HSE06@PBE predicts that the (11-20) surface of Cd2SSe (space group P3m1) (4.2 Å film) has an electron affinity of 3.50 eV.

DFT-PBE gives Be3ZnS2Te2 (space group R3m) an elastic Debye temperature of 376.8 K.